Calculated properties

monoclinic Ca4IrGe in C2/c, monoclinic by DFT (r2SCAN) -> density 4.20 g/cm³
triclinic W2OF8 in P1, triclinic by r2SCAN+U+rVV10 shifted to the HSE06 gap -> refractive index at long wavelengths 1.85, electronic permittivity 3.42, refractive index at 589 nm 1.99, birefringence at long wavelengths 0.389, birefringence at 589 nm 0.675, onset of direct absorption at 1 per μm 1.90 eV
tetragonal Mg2Rh2Zn in P4/mbm, tetragonal by DFT (r2SCAN) -> states at the Fermi level 0.37 per eV per atom
tetragonal Y4CoCu3 in P4/mmm, tetragonal by r2SCAN + SOC -> orbital moments (spins along c, Co) 0.054 μB, orbital moments (spins along a, Co) 0.056 μB
tetragonal Nb3MoMn2 in P4/mmm, tetragonal by DFT (r2SCAN) -> reflectance (450 nm) 56 %, reflectance (550 nm) 58 %, reflectance (633 nm) 61 %, reflectance (650 nm) 62 %
orthorhombic Ca4Mn2O7 in Cmce, orthorhombic by r2SCAN+U -> magnetic moment 0.00 μB per atom
orthorhombic HfMoGa2 in Pnma, orthorhombic by DFT (r2SCAN) -> states at the Fermi level 0.39 per eV per atom
Ni8GaAs2 in C2/m by DFT (r2SCAN) -> unscreened plasma energy of free electrons 3.64 eV, least unscreened plasma energy over polarisations 3.13 eV, lowest plasmon 18.58 eV, plasmonic quality −ε1/ε2 at 633 nm 0.27, sunlight absorbed by an opaque piece 39 %, daylight through a 10 nm film 26 %
V2PTe2 in R-3m by r2SCAN+rVV10 -> electrons per atom (filled shells, V 3d) 4.0, band centre from the Fermi level (filled shells, V 3d) -1.90 eV, electrons per atom (filled shells, P 3p) 3.8, band centre from the Fermi level (filled shells, P 3p) -4.09 eV, electrons per atom (filled shells, Te 5s) 1.9, band centre from the Fermi level (filled shells, Te 5s) -11.03 eV
tetragonal SrCdGeCl6 in P4_2nm, tetragonal by r2SCAN+rVV10 -> mean Bader basin volume (Sr) 18.8 Å³, mean Bader basin volume (Cd) 16.0 Å³, mean Bader basin volume (Ge) 16.6 Å³, mean Bader basin volume (Cl) 33.1 Å³
Ba4U3O10 in C2 by r2SCAN+U -> other spins edge below the valence band top 3.07 eV, other spins edge above the conduction band bottom 0.16 eV
olivine-type NaLuSiO4 by DFT (r2SCAN) -> electron effective mass 0.49 electron masses